Formula & Symmetry & Case & Method & net magnetization [μB/atom] \\
\hline
Ir4Rh5Ni & P4/mmm & (110) surface, 3.8 Å film & DFT (r2SCAN) & 0.49 \\
HNiOCl (010) & R3m & 9.7 Å film & hybrid DFT (HSE06) & 0.50 \\